Simulation summary

ordered Sn<sub>0.5</sub>Si<sub>0.5</sub>O<sub>2</sub> (space group Cmmm), at 15 gigapascals by DFT (PBEsol) => theoretical band gap 2.77 eV